We ran HSE06 (partly with r²SCAN force constants) + T-matrix and Boltzmann transport on a Cr_Ga center in indium gallium zinc oxide (space group R3m) (ordered cell, q = +1, 2 unpaired spins, no phonon-electron scattering, n_def = 1e20 cm⁻³, 300 K, BTE-RTA) (remark: the same calculation in r2SCAN missed its lab check on dopants that give free carriers; the defect's scattering is probably a little low; leaves out scattering by the defect's spin or reorientation; the real, disordered material conducts heat much less well) and found that its phonon mean free path at 50% cumulative thermal conductivity is 160 nm.